DFT results

compound & theory & shortest Si–Hf bond length between adsorbate and surface [angstrom] & shortest silicon-silicon bond from adsorbate to surface [angstrom] & shortest H–Hf bond length between adsorbate and surface [angstrom] & shortest C–Si bond length between adsorbate and surface [angstrom] & shortest C–Hf bond length between adsorbate and surface [angstrom] & maximum Si–H bond distance in the adsorbate [angstrom] \\
\hline
surface-bound cyclo-CH(SiH$_{2}$)CHCHCHCH on Si-terminated, (210)-oriented HfSi (unit cell with b < c < a) & rev-vdW-DF2 & 2.75 & 2.75 & 2.10 & 1.95 & 2.43 & 1.62 \\